Simulation summary

Crystal & Space group & System & Functional & Remark & Substitutional energy [eV] \\
\hline
SrCaRu2O6 & Amm2 & Cl substituting for O (site 2 of 4), 1 in 18 & MS-PBEl & doubtful: it includes the strain energy of another functional's geometry & 2.7 \\
RbBS$_{3}$ & P2$_{1}$/c, #14 & barium atom occupying a rubidium lattice site, 1 in 8 & hybrid DFT (HSE06) & - & -0.7 \\
WPt$_{6}$Ag & P4/mmm, #123 & magnesium atom occupying a silver lattice site, 1 in 4 & DFT (r2SCAN) & - & -2.3 \\
TaP & I41md & Hf substituting for Ta, 1 in 18 & DFT (r2SCAN) & - & -0.4 \\
MnFe$_{3}$Si$_{4}$ & R3, #146 & germanium atom occupying a silicon lattice site (next to 6 Fe, 1 Mn and 6 Si), 1 in 16 & DFT (r2SCAN) & doubtful & 0.9 \\
scheelite-type strontium molybdate & - & ruthenium atom occupying a strontium lattice site, 1 in 4 & hybrid DFT (HSE06) & - & 8.1 \\
Ni$_{5}$Al & Cmmm, #65 & zinc atom occupying an aluminum lattice site, 1 in 6 & DFT (r2SCAN) & doubtful: it includes the strain energy of another functional's geometry & 1.2 \\
CuMn$_{5}$S$_{8}$ & I$\bar{4}$m2, #119 & cadmium atom occupying a manganese lattice site (4-fold site), 1 in 10 & DFT (r2SCAN) & doubtful & 0.9 \\
CaSnO3 & R-3 & Co substituting for Ca, 1 in 8 & DFT-PBEsol & - & 6.1 \\
CrMn$_{2}$Ni & P4/mmm, #123 & tungsten atom occupying a chromium lattice site, 1 in 8 & SevenNet-l3i5 (machine-learned potential) & doubtful: it relaxed to a cell whose proportions differ from the given one's by over 8% & 1.0 \\
full-Heusler Co$_{2}$FeSi & - & rhenium atom occupying a silicon lattice site, 1 in 8 & hybrid DFT (HSE06) & doubtful: it includes the strain energy of another functional's geometry & 5.4 \\
MnGaGe & P4/nmm & Pb substituting for Ga, 1 in 8 & PET-OMat-S (machine-learned potential) & - & 1.6 \\